Calculated properties

Neutral V_In (site 1 of 2) in In2ScN3 [Cmc2_1] (24-atom host supercell) was studied in DFT-PBE, where its mean outward relaxation of the nearest neighbours around the defect equals 0.241 Å and its maximum host-atom displacement Δr_max equals 0.282 Å.
The (11-20) surface of MgZnO2 [P3m1] (6.6 Å film) was studied in revPBE, where its electron affinity equals 3.35 eV.
An ultrathin sheet of tetradymite-type Sb2SeTe2 [R-3m] (N = 3 layers) was studied in DFT (LDA), where its electron affinity equals 4.71 eV.
Within DFT-PBEsol, the (100) surface of RuCuAl4 [I422] (11.9 Å film) is found to have a mean nearest-neighbour distance of 2.492 Å, a vertical distance between the film's topmost and bottommost nuclei of 10.24 Å and a minimum nearest-neighbour distance of 2.439 Å.
Hf_La in Ba2LaRuO6 [R-3] (site fraction 1/4) was studied in DFT-PBE (remark: doubtful), where its total spin moment per cell equals 11 Bohr magnetons and its max. atomic spin moment m_s equals 1.984 Bohr magnetons.
AlCu(10-10) [R-3m] (thickness t = 5.6 Å) was studied in DFT-PBEsol, where its γ_surf equals 1.24 J/m2.
wurtzite beryllium monoxide(10-10) [P6_3mc] (thickness t = 18.7 Å) was studied in DFT (r2SCAN), where its VBM depth below vacuum equals 7.43 eV.
Neutral V_Ge (next to 1 C) in Ge2SiC [P3m1] (32-atom cell, chemical potentials of the pure elements) was studied in DFT (r2SCAN), where its E_form equals 0.24 eV.